Computed values

Calculations on an O atom (in C5H7O2; bonded to C, and to 3 W of the surface) of the adsorbed product of the step Cu(acac)2 → Cu(acac)* + acac* on bare W(110) slab (at a coverage of 0.88/nm²) with RPBE ΔSCF on r2SCAN+rVV10 geometries (remark: not checked against measurements; the product may have lower forms) yield a work-function-corrected O 1s binding energy shift vs. O with 2 bonded H neighbours in H2O vapour (Φ of the adsorbate-free surface added) of -3.05 eV.
Calculations on the reaction Si-H + CH3OH → Si-OCH3 + H2 of one molecule with one Si-H bond in a-Si:H (10% H, H12Si108 cell) (d(Si–H) = 1.5 Å, site selected for a low-lying TS, Si attacked (Si–H 1.50 Å, Si–Si 2.35, 2.45, 2.49 Å), H leaving (bonded to 1 Si)) with transition-state theory on r2SCAN+rVV10 (remark: not checked against measurements; a learned potential made the glass; other bonds change too; some cells of the glass have a lower form; may be several orders of magnitude too high; counted from a lower form of the glass; no tunnelling or back reaction) yield a decadic logarithm of the rate in s⁻¹, normalised per bond, with the dissolved molecules in equilibrium with 1 bar of gas at 25 °C of -16.8.
Calculations on Re on Cd's site in zinc-blende CdTe (F-43m) (net spin 4 μB at charge +1 and 5 μB at charge 0, in a metastable form at charge +1) with HISS + one-dimensional multiphonon theory with HSE06 coupling (remark: from an extrapolated curve; such values missed their lab check badly, and real capture can be far faster) yield a σp(T = 300 K) for direct multiphonon capture of a hole at a defect of charge 0 of 5.3e-15 cm².
Calculations on the reaction CBr4(g) → CBr3* + Br* (dissociative adsorption; CBr3 goes to the As atom and Br to the Ga atom) at two top atoms that face each other across a trough (bare Ga and bare As) on clean GaAs(110) (1.35 nm² cell) with rev-vdW-DF2//r2SCAN+rVV10 (remark: not checked against measurements) yield a pre-reaction adsorption energy, negative when bound of -0.55 eV and a reaction energy relative to the separated reactants of -1.47 eV.
Calculations on N diffusion along the coincidence interface of Rh(111) with β-Si3N4(0001) (matched at 25:3 surface cells, rotated by 30°, Si3N4 strained by 2% and 2%) with DFT (r2SCAN) (remark: this method missed its lab check; an idealized interface) yield a N interstitial migration barrier along [-101] of 1.52 eV and a N interstitial migration barrier along [1-21] of 1.52 eV.
With rev-vdW-DF2, we obtain for cyclo[CCCHCHCH] adsorbed on Al/Cu-terminated θ-CuAl2(101) a q_Bader(ads) of -1.99 e, a work function shift on adsorption at 1 adsorbate per 1.41 nm² of -0.10 eV and an ω_max of the adsorbate (harmonic) of 3117 cm-1.
Calculations on the reaction (Cp)* → CHCHCHCHCH* on Al-terminated NiAl(100) with harmonic transition-state theory on r2SCAN+rVV10//rev-vdW-DF2 (remark: the same calculation in rev-vdW-DF2 missed its lab check on barriers) yield a log10(k1/s⁻¹), forward step, T = 200 °C of -3.7, a log10(k1/s⁻¹), forward step, T = 300 °C of -0.7, a log10(k1/s⁻¹), forward step, T = 400 °C of 1.4 and a base-10 logarithm of the reverse reaction rate constant in s⁻¹ at 300 °C of 0.0.
Calculations on an ordered monolayer of the carboxylic acid C13H10O2 (R-COOH → RCOO* + ½ H2, R = biphenyl-4-yl) on bare Ag(111) (3.47 molecules per nm², 1 per cell) with rev-vdW-DF2 (remark: not checked against measurements) yield a reaction energy per molecule relative to the uncoated surface and gas-phase molecules (negative = favorable) of -0.83 eV, an energy change per unit area on reaction of the gas with the uncoated surface (negative if energy is released) of -2.9 eV/nm² and a bare-substrate work function of 4.76 eV.
Calculations on the gas-phase abstraction Mo(N(CH3)2)4 + CH3 → Mo(CH3NCH2)(N(CH3)2)3 + CH4 with PW6B95-D3(BJ)//ωB97X-D3(BJ) (remark: the same calculation in ωB97M-V missed its lab check on activation energies) yield an enthalpy barrier at 298 K with respect to the free reactants on the doublet potential energy surface of -10.3 kJ/mol.
Calculations on oxygen adatom on Si-terminated NiSi2(111) bearing 15.6 preadsorbed Si atoms per square nanometre (lateral cell area: 1.15 nm²) with optB88-vdW//rev-vdW-DF2 (remark: the same calculation in rev-vdW-DF2 missed its lab check on clean surfaces) yield an E_f (vs. H2O(g), H2(g)) of -0.86 eV and a change in adsorption energy relative to the clean surface (positive = weaker binding) of -0.63 eV.
Calculations on Be on Si's site at the Frank partial of interstitial type in Si (Fd-3m) (Burgers vector 1/3⟨111⟩, line along ⟨110⟩, fault plane (111), core structure: 5/7 ring, with every atom fourfold, one defect per 15.4 Å of line) with DFT (r2SCAN) yield a shortest interatomic distance to Be at the core in charge state 0 of 2.28 Å, a Löwdin charge on Be at the dislocation core in charge state 0 of 1.29 e, a distance of the lowest-energy site from the dislocation core centre, charge state 0 of 2.3 Å and a percentage excess in Voronoi volume, in the pristine core, at its preferred site in charge state 0 of 5.0 %.
With DFT (PBEsol), we obtain for the Pd adatom on Si-terminated MnP-type PdSi(100) (ideal cut) (remark: the same calculation in r2SCAN missed its lab check on pure metals' adatoms; its lowest form is Pd on Si's site plus Si adatom; a lower form of the defect may exist; may not be converged with the cell's size; another, rearranged cut of this plane is lower; this ideal face wouldn't be stable in equilibrium) a migration energy barrier in the [010] direction of 0.33 eV, an E_f + Em, diffusion ∥ [010], stoichiometric, 300 °C of 0.86 eV and a migration energy in the [010] direction referenced to the lowest metastable state on the path of 0.26 eV.
With PBEsol ΔSCF on r2SCAN geometries, we obtain for Hf on Zr's site next to Ti on Zr's site in monoclinic ZrO2 (P21/c) (charge 0, atom: Ti with 7 O at 1.88 to 2.34 Å, part of the defect) (remark: such values missed their lab check, which had only other elements) a ΔEB(Ti 2p) relative to Ti_Zr (q = 0) of 0.00 eV.
With DFT (r2SCAN), we obtain for H interstitial near the amorphous La2O3/amorphous HfO2 interface (site in a-La2O3 at 0.7 Å from interface no. 1, bound to 1 O in the +1 state and to 1 Hf plus 2 La in the -1 state) (remark: one site in one model; not converged with the cell's size; its depth differs with its charge; the same calculation in HSE06 missed its lab check) a (+1/-1) charge transition level above the a-La2O3 VBM of 2.15 eV.
Calculations on an extra tungsten atom in amorphous SiOₓ where x = 1.5 (average of the lowest-energy sites of the cells) with PBEsol on r2SCAN geometries (remark: not checked against measurements; the glass is a bond-switching model; charge or spin leaves the guest in some cells; inside a band) yield a (+3/+2) thermodynamic transition level above the valence band edge of -0.94 eV.
With r2SCAN with semicore states, we obtain for a Ga atom (bonded to 4 O at 1.78 to 1.89 Å) in amorphous oxide of Ga and Zn in the atomic ratio 5:1 (pristine structure from quench run 6) (remark: such values missed their lab check; a learned potential made the glass) a ⁷¹Ga quadrupolar coupling constant C_Q of -19.1 MHz.